Calculated properties

α-quartz SiO2, sodium–magnesium defect pair (Na_i–Mg_Si), charge 0, spin 1/2, about C1 symmetry, nucleus: Si with 4 O at 1.60 to 1.62 Å, 3.47 Å from the atom with the most spin
functional: HSE
remark: the isotropic part lacks core polarization
principal ²⁹Si hyperfine value (smallest in size): 14.2 MHz
principal ²⁹Si hyperfine value (middle in size): 16.7 MHz
principal ²⁹Si hyperfine value (largest in size): 17.8 MHz

Si(100)-(2×1), with one H on each dimer atom, band of the bend of CH bonded to two C (the lower in wavenumber of 2 such; 2 modes per cell) at the reacting site after the step Si-H* + Ir(acac)3 → Si-Ir(acac)2* + Hacac, 1.2 nm² cell
functional: rev-vdW-DF2
remark: the product may have lower forms
harmonic wavenumber (intensity-weighted mean): 768 cm-1